First-principles data

When CsRbAgBi (P21/m) is calculated with r2SCAN+rVV10 shifted to the HSE06 gap, the static refractive index n(0) is 2.75, the optical dielectric constant is 7.55, the refractive index n (λ = 589 nm) is 3.93, the long-wavelength refractive-index anisotropy is 0.442, the optical birefringence at 589 nm is 1.114 and the E_onset (direct absorption, α = 1/μm) is 1.72 eV.
When PtRb2I4 (I4/mmm) is calculated with r2SCAN+rVV10 shifted to the HSE06 gap, the static refractive index n(0) is 1.93, the optical dielectric constant is 3.73, the refractive index n (λ = 589 nm) is 2.01, the long-wavelength refractive-index anisotropy is 0.284, the optical birefringence at 589 nm is 0.353 and the E_onset (direct absorption, α = 1/μm) is 3.33 eV.
We ran r2SCAN+rVV10 shifted to the HSE06 gap on AcPm2Rb3Te6 (C2/m) and found that its static refractive index n(0) is 2.42, its optical dielectric constant is 5.86, its refractive index n (λ = 589 nm) is 2.70, its long-wavelength refractive-index anisotropy is 0.143, its optical birefringence at 589 nm is 0.249 and its E_onset (direct absorption, α = 1/μm) is 2.73 eV.
We ran r2SCAN+rVV10 shifted to the HSE06 gap on AgTlKCl6 (C2) and found that its static refractive index n(0) is 1.92, its optical dielectric constant is 3.68, its refractive index n (λ = 589 nm) is 2.01, its long-wavelength refractive-index anisotropy is 0.251, its optical birefringence at 589 nm is 0.580 and its E_onset (direct absorption, α = 1/μm) is 1.73 eV.
When SrNi2(PO4)2 (R-3) is calculated with r2SCAN+U shifted to the HSE06 gap, the static refractive index n(0) is 1.75, the optical dielectric constant is 3.05, the refractive index n (λ = 589 nm) is 1.76, the long-wavelength refractive-index anisotropy is 0.003, the optical birefringence at 589 nm is 0.003 and the Abbe coefficient is 58.
We ran r2SCAN+rVV10 shifted to the HSE06 gap on Sc2CaTe4 (Cmcm) and found that its static refractive index n(0) is 3.11, its optical dielectric constant is 9.69, its refractive index n (λ = 589 nm) is 3.91, its long-wavelength refractive-index anisotropy is 0.077, its optical birefringence at 589 nm is 0.314 and its E_onset (direct absorption, α = 1/μm) is 1.38 eV.
When K3NaCe2O6 (C2/m) is calculated with r2SCAN shifted to the HSE06 gap, the static refractive index n(0) is 1.85, the optical dielectric constant is 3.42, the refractive index n (λ = 589 nm) is 1.89, the long-wavelength refractive-index anisotropy is 0.100, the optical birefringence at 589 nm is 0.116 and the Abbe coefficient is 27.
When KCs2Sb2Cl9 (P-3m1) is calculated with r2SCAN+rVV10 shifted to the HSE06 gap, the static refractive index n(0) is 2.00, the optical dielectric constant is 3.98, the refractive index n (λ = 589 nm) is 2.13, the long-wavelength refractive-index anisotropy is 0.002, the optical birefringence at 589 nm is 0.011 and the Abbe coefficient is 8.1.
We ran r2SCAN shifted to the HSE06 gap on AlRuCoCr (F-43m) and found that its static refractive index n(0) is 6.80, its optical dielectric constant is 46.3, its refractive index n (λ = 589 nm) is 4.59, its E_onset (direct absorption, α = 1/μm) is 0.50 eV, its calculated absorption edge offset above Eg is 0.04 eV and its E_onset (direct absorption, α = 10/μm) is 0.75 eV.
When C10H9Cl4N3Pt (P21/m) is calculated with r2SCAN+rVV10 shifted to the HSE06 gap, the static refractive index n(0) is 2.00, the optical dielectric constant is 4.00, the refractive index n (λ = 589 nm) is 2.10, the long-wavelength refractive-index anisotropy is 0.234, the optical birefringence at 589 nm is 0.269 and the E_onset (direct absorption, α = 1/μm) is 3.03 eV.
We ran r2SCAN shifted to the HSE06 gap on BaLi2GeSeS3 (Cm) and found that its static refractive index n(0) is 2.18, its optical dielectric constant is 4.73, its refractive index n (λ = 589 nm) is 2.26, its long-wavelength refractive-index anisotropy is 0.036, its optical birefringence at 589 nm is 0.044 and its Abbe coefficient is 18.
We ran r2SCAN shifted to the HSE06 gap on CaPF7 (P-1) and found that its static refractive index n(0) is 1.42, its optical dielectric constant is 2.01, its refractive index n (λ = 589 nm) is 1.42, its long-wavelength refractive-index anisotropy is 0.016, its optical birefringence at 589 nm is 0.017 and its Abbe coefficient is 130.
We ran r2SCAN shifted to the HSE06 gap on Pd4Zr2HfSb4 (I-42m) and found that its static refractive index n(0) is 4.04, its optical dielectric constant is 16.3, its refractive index n (λ = 589 nm) is 5.46, its long-wavelength refractive-index anisotropy is 0.010, its optical birefringence at 589 nm is 0.534 and its E_onset (direct absorption, α = 1/μm) is 1.50 eV.
We ran r2SCAN shifted to the HSE06 gap on BiCaF5 (C2/c) and found that its static refractive index n(0) is 1.54, its optical dielectric constant is 2.38, its refractive index n (λ = 589 nm) is 1.56, its long-wavelength refractive-index anisotropy is 0.026, its optical birefringence at 589 nm is 0.024 and its Abbe coefficient is 40.
We ran r2SCAN shifted to the HSE06 gap on RuThH6 (R-3m) and found that its static refractive index n(0) is 2.77, its optical dielectric constant is 7.67, its refractive index n (λ = 589 nm) is 2.94, its long-wavelength refractive-index anisotropy is 0.049, its optical birefringence at 589 nm is 0.060 and its Abbe coefficient is 14.
We ran r2SCAN+rVV10 shifted to the HSE06 gap on C26H22N4O6 (P-1) and found that its static refractive index n(0) is 1.83, its optical dielectric constant is 3.36, its refractive index n (λ = 589 nm) is 1.90, its long-wavelength refractive-index anisotropy is 0.364, its optical birefringence at 589 nm is 0.429 and its E_onset (direct absorption, α = 1/μm) is 2.69 eV.